{"formula": "ordered CsI0.5Br0.5", "sg": "P4/mmm", "case": "1/1 SL", "xc": "PBEsol", "formation energy per atom [eV atom⁻¹]": -1.80}
{"formula": "ordered GaSe0.5S0.5", "case": "atomically thin sheet, parallel bilayer, Se-on-S stacking", "xc": "LDA", "remark": "doubtful", "ionization energy [eV]": 6.08}
{"formula": "ordered SnTe0.25S0.25Se0.5", "sg": "P4/mmm", "case": "3/3 SL", "xc": "PBE", "calculated energy band gap [eV]": 0.00}
{"formula": "indium(II) telluride", "case": "atomically thin sheet, parallel bilayer, Te-on-In stacking", "xc": "r2SCAN+rVV10", "CBM depth below vacuum [eV]": 4.00}
{"formula": "TmFe2SiGe", "sg": "I4mm", "case": "1/1 SL", "xc": "PET-OMat-S (machine-learned potential)", "Hill shear modulus [GPa]": 65.74, "Young's modulus E in the Hill approximation [GPa]": 169.2, "highest phonon frequency at q = 0 for the cell used in the calculation [cm^-1]": 419.4, "polycrystalline Poisson's ratio ν (Hill average)": 0.287, "vL (polycrystal) [km s⁻¹]": 5.137, "transverse acoustic velocity vT in polycrystalline form [km s⁻¹]": 2.807}
{"formula": "CrS2", "sg": "I-42d", "xc": "PBE", "a-axis lattice constant [Å]": 5.512, "cell length c [Å]": 9.732, "crystal density [g/cc]": 2.609, "mean NN distance [Å]": 2.179, "average distance from Cr to its 4 nearest neighbors [Å]": 2.179}
{"formula": "ordered Cd0.5Mg0.5Se0.25Te0.75", "sg": "Pmm2", "xc": "PET-OMat-S (machine-learned potential)", "Hill shear modulus [GPa]": 13.41, "Young's modulus E in the Hill approximation [GPa]": 35.87, "highest phonon frequency at q = 0 for the cell used in the calculation [cm^-1]": 261.6, "polycrystalline Poisson's ratio ν (Hill average)": 0.338, "vL (polycrystal) [km s⁻¹]": 3.468, "transverse acoustic velocity vT in polycrystalline form [km s⁻¹]": 1.716}
{"formula": "Hf5Ti5Nb2", "sg": "Pm", "case": "1 + 1 superlattice", "xc": "PBE", "average distance from Ti to its 12 nearest neighbors [Å]": 3.048, "average distance from Hf to its 12 nearest neighbors [Å]": 3.080}
{"formula": "Pb3CdSe2S2", "sg": "R-3m", "case": "4/4 SL", "xc": "PBEsol", "average volume per atom [Å³ per atom]": 25.4}
{"formula": "tungsten(IV) sulfide", "case": "atomically thin sheet, bilayer, 180° twist, S on top of S", "xc": "optB88-vdW", "CBM depth below vacuum [eV]": 4.14}
{"formula": "Fe2CoNiB4", "sg": "Pm", "case": "2/2 SL", "xc": "LDA", "net magnetic moment μ [Bohr magnetons per atom]": 0.16}
{"formula": "MoSSe", "case": "atomically thin sheet, bilayer, 180° twist, S on top of Mo", "xc": "LDA", "remark": "doubtful", "ionization energy [eV]": 4.76}
{"formula": "BaSrCuO2Br", "sg": "R3m", "case": "1/1 SL", "xc": "LDA", "remark": "doubtful", "effective mass of electrons [mₑ]": 0.98}
{"formula": "LiBiTiSnO6", "sg": "R3", "case": "2/2 SL", "xc": "LDA", "remark": "doubtful: it includes the strain energy of another functional's geometry", "formation energy per atom [eV atom⁻¹]": -2.29}
{"formula": "tantalum disulphide", "case": "atomically thin sheet", "xc": "MS2", "electron work function [eV]": 6.04}
{"formula": "Gd2LaYO6", "sg": "P3m1", "case": "1/1 SL", "xc": "RPBE", "net magnetic moment μ [Bohr magnetons per atom]": 1.40}
{"formula": "TiSi2C3", "sg": "P63mc", "xc": "PBEsol+SOC", "effective mass of electrons [mₑ]": 0.92}
{"formula": "RhPt", "sg": "P4/mmm", "case": "1 + 1 superlattice", "xc": "TPSS", "c-axis resistivity–mean free path product [10⁻¹⁶ Ω m²]": 3.203}
{"formula": "TiMoC", "sg": "P3m1", "xc": "LDA", "average volume per atom [Å³ per atom]": 12.1}
{"formula": "Li2SeO3", "sg": "Cc", "xc": "LDA", "average volume per atom [Å³ per atom]": 10.8}
{"formula": "Hf3CN", "sg": "R-3", "xc": "LDA", "N(E) within ~0.4 eV of EF [states/eV per atom]": 0.541}
{"formula": "ordered Cd2Mg0.5Zn0.5N2", "sg": "P4/nmm", "case": "2/2 SL", "xc": "PBEsol", "average volume per atom [Å³ per atom]": 14.7}
{"formula": "chalcopyrite zinc germanium diphosphide", "xc": "mBJ", "effective mass of electrons [mₑ]": 0.40}
{"formula": "Cu2InSb", "sg": "Pmn21", "xc": "PBEsol", "N(E) within ~0.4 eV of EF [states/eV per atom]": 0.336}
{"formula": "bismuth sulphide", "case": "atomically thin sheet, bilayer, 180° twist, S on top of S", "xc": "HSE06@PBE", "CBM depth below vacuum [eV]": 5.08}
{"formula": "ordered Li3OBr0.5Cl0.5", "sg": "P4/mmm", "case": "2/2 SL", "xc": "r2SCAN", "formation energy per atom [eV atom⁻¹]": -1.98}
{"formula": "Mg3In3SiGe", "sg": "Pm", "case": "1/1 SL", "xc": "PBE", "N(E) within ~0.4 eV of EF [states/eV per atom]": 0.368}
{"formula": "GeBi2SeTe3", "case": "atomically thin sheet, bilayer, 180° twist, Se on top of Bi", "xc": "rVV10", "remark": "doubtful", "electron work function [eV]": 4.27}
{"formula": "BiSbSe3", "case": "atomically thin sheet, bilayer, 180° twist, Se above subsurface Se", "xc": "r2SCAN+D3(BJ)", "a-axis lattice constant [Å]": 4.073, "mean NN distance [Å]": 2.855, "out-of-plane distance between the outermost atoms [Å]": 16.74, "centre-to-centre interlayer spacing [Å]": 9.807}
{"formula": "gallium monoselenide", "case": "atomically thin sheet", "xc": "r2SCAN+D3(BJ)", "CBM depth below vacuum [eV]": 3.50}
{"formula": "SbBiSeTe2", "case": "sheet, two layers, parallel, Te over Te", "xc": "PBEsol+D3", "remark": "doubtful", "ionization energy [eV]": 4.90}
{"formula": "ordered Al0.5Ga0.5P0.25As0.5Sb0.25", "sg": "Amm2", "case": "1/1 SL", "xc": "PET-OMAD-S+D3(BJ) (machine-learned potential)", "K0 [GPa]": 68}